DFT results

Task: estimate the PBE0-D3(BJ)//ωB97X-D3(BJ) result for the gas-phase dissociative electron attachment e⁻ + SiH3(OEt) → SiH2(OEt) + H⁻ (remark: not checked against measurements).
Answer: reaction threshold energy from thermochemistry at 0 K 3.13 eV

Q: What does ωB97M-V//ωB97X-D3(BJ) give for the electron-induced dipolar dissociation of gaseous IrH2F into F⁻ and IrH2⁺ (remark: not checked against measurements)?
A: The reaction threshold energy from thermochemistry at 0 K is 9.47 eV.

Q: What does r2SCAN-D4//ωB97X-D3(BJ) give for the gas-phase dissociative ionization e⁻ + Ru(PhEt)(dmbd) → Ru(dmbd) + PhEt⁺ + 2 e⁻ (PhEt: ethylbenzene, dmbd: 2,3-dimethylbutadiene) (remark: not checked against measurements)?
A: The reaction threshold energy from thermochemistry at 0 K is 11.62 eV.

Q: What does PBE0-D3(BJ)//ωB97X-D3(BJ) give for the gas-phase dissociative electron attachment e⁻ + HfCl3(dmp) → HfCl3 + dmp⁻ (dmp: 3-dimethylaminopropyl) (remark: not checked against measurements)?
A: The reaction threshold energy from thermochemistry at 0 K is 4.14 eV.

Q: What does PBE0-D3(BJ)//ωB97X-D3(BJ) give for the gas-phase dissociative electron attachment e⁻ + Ru(EtCp)Et → RuEt⁻ + EtCp (remark: not checked against measurements)?
A: The reaction threshold energy from thermochemistry at 0 K is 3.48 eV.

Q: What does PBE0-D3(BJ)//ωB97X-D3(BJ) give for the gas-phase dissociative ionization e⁻ + InCl2(NH3) → InCl2⁺ + NH3 + 2 e⁻ (remark: not checked against measurements)?
A: The reaction threshold energy from thermochemistry at 0 K is 9.02 eV.

Q: What does ωB97M-V//ωB97X-D3(BJ) give for the reaction Co(CO)2(NO)(PH3)(g) + e⁻ → Co(CO)2(NO)⁺(g) + PH3(g) + 2e⁻ (remark: not checked against measurements; far from the other functionals; spin-contaminated)?
A: The reaction threshold energy from thermochemistry at 0 K is 8.33 eV.

Q: What does CCSD(T)//ωB97X-D3(BJ) give for the gas-phase dissociative ionization e⁻ + SiMe(OMe) → SiMe + OCH3⁺ (rearranged) + 2 e⁻ (remark: not checked against measurements)?
A: The reaction threshold energy from thermochemistry at 0 K is 11.90 eV.

Task: estimate the PBE0-D3(BJ)//ωB97X-D3(BJ) result for the gas-phase dissociative electron attachment e⁻ + SnMe(CF3) → Sn(CF3)⁻ + CH3 (remark: not checked against measurements).
Answer: reaction threshold energy from thermochemistry at 0 K 0.66 eV

Task: estimate the B2GP-PLYP-D3(BJ)//ωB97X-D3(BJ) result for the gas-phase ion-pair formation e⁻ + nBuSH → CH2CH2SH⁻ (as loosely held pieces) + C2H5⁺ + e⁻ (parent molecule: 1-butanethiol) (remark: not checked against measurements).
Answer: reaction threshold energy from thermochemistry at 0 K 9.68 eV

Q: What does ωB97M-V//ωB97X-D3(BJ) give for the gas-phase dissociative ionization e⁻ + GaH3(NMe3) → GaH3⁺ (as loosely held pieces) + NMe3 + 2 e⁻ (remark: not checked against measurements)?
A: The reaction threshold energy from thermochemistry at 0 K is 11.30 eV.

Q: What does ωB97M-V//ωB97X-D3(BJ) give for the gas-phase ion-pair formation e⁻ + TaCl2(NH2) → TaCl(NH2)⁺ + Cl⁻ + e⁻ (remark: not checked against measurements; a ground state's spin is unsure; spin-contaminated)?
A: The reaction threshold energy from thermochemistry at 0 K is 8.54 eV.